First-principles data

formula, space group, case, expt., theory, remark, result
PO2, P21/c, -, -, r2SCAN+D3(BJ), -, hole mass (harmonic mean over directions) 1.788 m_e; shear modulus (Hill average) 30.11 GPa; Young's modulus (Hill average) 71.99 GPa
triclinic C₈H₆I₄, P-1, under 6 GPa, -, r2SCAN+D3(BJ), -, hole mass (harmonic mean over directions) 0.772 m_e
hexagonal Ba₂TlPCl₂, P-6m2, -, -, GGA-PBEsol, doubtful, hole mass (harmonic mean over directions) 4.635 m_e
rhombohedral InGa₄P₄Sb, R3m, -, -, TASK, -, hole mass (harmonic mean over directions) 0.207 m_e
rhombohedral K₂FeSe₂O₆, R-3m, -, -, OFR2, -, hole mass (harmonic mean over directions) 6.522 m_e; largest spin moment on one atom 3.572 μB
monoclinic C₆H₄Br₂O₂Se, Pc, -, -, r2SCAN+D3(BJ), doubtful, hole mass (harmonic mean over directions) 5.123 m_e
rhombohedral TlInB₂O₆, R-3, under biaxial strain of -1% in the (11-20) plane, -, DFT-LDA, -, "hole mass (harmonic mean over directions) 1.346 m_e; energy relative to the unstrained cell 1.586 meV/atom; mean in-plane stress, positive in tension -2.376 GPa"
rhombohedral ScGe₃S₆H₃, R3m, -, -, r2SCAN meta-GGA, doubtful, hole mass (harmonic mean over directions) 1.853 m_e
C6H6N4O2, P-1, +2% biaxial strain in the (100) plane, -, HISS, doubtful, hole mass (harmonic mean over directions) 4.726 m_e
trigonal Cd₃Zn₃Se₅Te, P3m1, under biaxial strain of +1.6% in the (0001) plane, -, GGA-PBEsol, doubtful: two programs disagree under PBEsol, hole mass (harmonic mean over directions) 0.308 m_e
tetragonal SrSnO3, I4/mcm, -2.4% uniaxial strain along [110], -, r2SCAN meta-GGA, doubtful, hole mass (harmonic mean over directions) 1.473 m_e
trigonal BaTlO₆I, P312, -, -, r2SCAN meta-GGA, doubtful, hole mass (harmonic mean over directions) 5.717 m_e
monoclinic SrCa₂Te₃, C2/m, C2/m-type ordering, -, GGA-PBEsol, -, hole mass (harmonic mean over directions) 0.309 m_e; energy relative to the Immm order -2.784 meV/atom
monoclinic MgAgAlSe₃, Cm, -, -, mBEEF, -, hole mass (harmonic mean over directions) 1.032 m_e
tetragonal Cd₇STe₆, I-4m2, at the lattice parameters of Hg₇STe₆, -, PBEsol+D3, -, hole mass (harmonic mean over directions) 0.148 m_e
monoclinic Si, C2/m, under biaxial strain of +1.2% in the (010) plane, unstrained Si (Fd-3m): hole mass = 0.49 m_e (300 K), GGA-PBEsol, -, "hole mass (harmonic mean over directions) 0.243 m_e; energy relative to the unstrained cell 3.485 meV/atom; mean in-plane stress, positive in tension 2.212 GPa"